hydroxylated α-Al2O3(0001), with 15.3 bridging OH per nm², C atom (in a molecule with no bond to the surface; bonded to H, 2 C and Pt; one of 4 alike) of intact adsorbed Pt(MeCp)Me3, coverage 0.73 per nm²; PBEsol ΔSCF on r2SCAN+rVV10 geometries (remark: not checked against measurements); core-level C 1s binding-energy shift (relative to C bonded to H, 2 C and Pt in gaseous Pt(MeCp)Me3, a mean over 4 such atoms): -0.85 eV
Ru(0001), with a quarter layer of O in hcp hollows (2×2), C atom (in a molecule with no bond to the surface; bonded to 3 H and Si; C-Si 1.86 Å; one of 2 alike) of intact adsorbed SiMe3(OEt), coverage 0.99 per nm²; PBEsol ΔSCF on r2SCAN+rVV10 geometries (remark: not checked against measurements; the hole is probably overscreened in this small cell); core-level C 1s binding-energy shift (relative to C bonded to 3 H and Si in gaseous SiMe3(OEt), after adding the adsorbate-free surface's work function): -0.12 eV
bare Mo(110), C atom (in CH3Zn; bonded to 3 H and Zn) of reacted ZnMe2 (split into CH3Zn (on Mo) and CH3 (on Mo)), coverage 0.89 per nm²; r2SCAN ΔSCF on r2SCAN+rVV10 geometries (remark: not checked against measurements; other products may be lower; a charge-transfer final state, so the main line may lie higher); ΔBE(C 1s) + Φ(adsorbate-free surface), relative to C coordinated to 3 H and one Zn in gaseous ZnMe2: -2.05 eV; final-state (screening) part of the C 1s shift (relative to C bonded to 3 H and Zn in gaseous ZnMe2, after adding the adsorbate-free surface's work function): -2.29 eV
fluorinated wurtzite ZnO(10-10) (F coverage 11.9 nm⁻²), C atom (bonded to 3 H and C) of intact adsorbed EtOH, θ = 0.75 nm⁻²; HSE06 ΔSCF on r2SCAN+rVV10 geometries (remark: not checked against measurements; the surface is metastable, as it has a lower form); core-level shift of C 1s with respect to the C bonded to 3 H and C in gaseous ethanol: 0.17 eV